* cubic C (carbon) [Fd-3m], substitutional Se impurity, q = +1, 1 unpaired spin: DFT (PBEsol) (remark: from a small supercell, whose images affect the defect strongly) Se-C bond length (2 nearest C atoms) 1.80 Å, harmonic selenium–carbon stretch constant for the 2 closest carbon atoms 18.3 eV/Å², distance between Se and its 3rd closest C neighbor 1.82 Å, Se–C stretching force constant for the 3rd nearest C atom 11.5 eV/Å², d(Se–C) for the 4th nearest C atom 1.83 Å, spring constant along the line from selenium to the 4th closest carbon atom 18.3 eV/Å²